TlScTe2 [R-3m]
functional: r2SCAN+rVV10
bulk modulus B0: 39 GPa

ordered W0.5Mo0.5O3 [#14]
functional: r2SCAN+rVV10
heat of formation: -2.21 eV atom⁻¹